Formula	Space group	System	Functional	Calculated band gap [eV]
SrPt3Ga2	P6/mmm	-	HSE06	0.00
monoclinic Ag2Ca	C2/m	-	LDA	0.00
rhombohedral ordered CdS0.25Se0.5Te0.25	R3m	ε_biax = +1% in the (10-10) plane	HSE06	0.72
Ca2RhLiN	P4/mmm	-	SG4	0.00
WV2C2	R-3m	-	TPSS	0.00
monoclinic InNaRb2I4	P2/m	-	DD-r²SCANH	4.53
orthorhombic Br3F	Cmc21	P = 4 GPa	PBEsol	1.18
Ag2SrCdCl6	R3	-	GW (G₀W₀@r²SCAN)	4.38
tetragonal LuYPAsO8	I-4m2	-	HSE06	6.42
tetragonal Ba4PBiO	I4mm	-	HSE06	1.11
cubic ordered Si0.5Sn0.5	I213	-	HSE06	0.00
rhombohedral Cd2Pb3SeTe4	R-3m	-	PBEsol0	0.91
monoclinic CdK2Br2Cl2	C2/m	-2.25% equibiaxial strain in (001), other strain components zero	DD-r²SCANH	6.42
tetragonal AgTaHf	P4/nmm	-	HSE12	0.00
cubic AlPtRuMn	F-43m	-	HSE06	0.00
tetragonal MgCaSbH	P4/nmm	-	LDA (VWN)	0.25